Calculated properties

Crystal & Symmetry & System & Functional & Spectral weight on magnetic ions normalised to the total at the poorer edge of the DMFT energy gap, assigned 0 if there is no gap or a broad band sets it [%] \\
\hline
Co3Pd9Te8 & R32 & double counting: fixed, bands: r2scan, kelvin: 600 & r2SCAN+DMFT at 600 K with a fixed double counting & 0.00 \\